DFT results

SnMgF₆ [R3̄, No. 148]
functional: r²SCAN
density: 3.99 g/cm³
decomposition energy ΔE_d (compound minus competing phases): -94 meV atom⁻¹
E_coh: 4.45 eV/atom